First-principles data

GGA-PBEsol predicts that LiIn2BiSe2 [I-4m2] has a density of states N(E) averaged over approximately E_F ± 0.2 eV of 0.115 states/eV per atom, a Hill-averaged shear modulus G_H of 13.17 GPa, an aggregate Young's modulus Y (VRH) of 34.79 GPa, an elastic stiffness c11 of 63.21 GPa, an elastic stiffness c12 of 21.26 GPa and an elastic stiffness c13 of 26.82 GPa.
LDA (VWN) gives W3S2 [I4/mmm] (lattice parameters set to Nb3S2 values) a density of states N(E) averaged over approximately E_F ± 0.2 eV of 0.869 states/eV per atom.
GGA-PBEsol predicts that Ge7C [P-43m] has a density of states N(E) averaged over approximately E_F ± 0.2 eV of 0.090 states/eV per atom.
HSEsol predicts that SnAg2Au2 [C2/c] has a density of states N(E) averaged over approximately E_F ± 0.2 eV of 0.246 states/eV per atom.
r²SCAN gives Mn3V5 [P4/mmm] a density of states N(E) averaged over approximately E_F ± 0.2 eV of 0.385 states/eV per atom.
r²SCAN predicts that Ba2ZnAsBi [Cmc21] has a density of states N(E) averaged over approximately E_F ± 0.2 eV of 0.155 states/eV per atom.
rev-vdW-DF2 gives MnTe2 [P63mc] (lattice parameters set to TiTe2 values) a density of states N(E) averaged over approximately E_F ± 0.2 eV of 0.692 states/eV per atom, a spin polarisation near the Fermi level of -17.88 % and a largest atomic spin magnetic moment of 2.884 μ_B. In experiments on unstrained MnTe2 (pyrite, Pa-3), the ordered moment is 5 μB (for Mn).
N12 gives Pt7Mn [I4/mmm] (ε_[110] = +0.5%, uniaxial) a density of states N(E) averaged over approximately E_F ± 0.2 eV of 1.158 states/eV per atom, a spin polarisation near the Fermi level of 21.30 % and a largest atomic spin magnetic moment of 3.569 μ_B.
SCAN+rVV10 gives InNb6Ti [Amm2] a density of states N(E) averaged over approximately E_F ± 0.2 eV of 0.913 states/eV per atom.
PBEsol+SOC gives RhTa [Pmma] a density of states N(E) averaged over approximately E_F ± 0.2 eV of 0.925 states/eV per atom.
LDA predicts that Cs2NaVI6 [P-3m1] has a density of states N(E) averaged over approximately E_F ± 0.2 eV of 0.734 states/eV per atom, a spin polarisation near the Fermi level of 100 % and a largest atomic spin magnetic moment of 1.875 μ_B.
GGA-PBEsol gives B5PN2Sb2 [Imm2] a density of states N(E) averaged over approximately E_F ± 0.2 eV of 0.106 states/eV per atom.